wurtzite GaN [P63mc, #186], O(N)–B(Ga) complex, charge state +1; r2SCAN meta-GGA (remark: such values missed their lab check, which had only other elements); Ga 2p ΔBE (initial state, defective minus perfect crystal, 3-atom average at 2.6 Å from the defect center): 0.46 eV; initial-state ΔBE(Ga 2p) vs. defect-free crystal (single atom at r = 2.9 Å from defect center): 0.66 eV; Ga 2p ΔBE (initial state, defective minus perfect crystal, 4-atom average at 3.2 Å from the defect center): 0.54 eV; Ga 2p ΔBE (initial state, defective minus perfect crystal, 2-atom average at 3.7 Å from the defect center): 0.46 eV; Ga 2p ΔBE (initial state, defective minus perfect crystal, 2-atom average at 3.9 Å from the defect center): 0.53 eV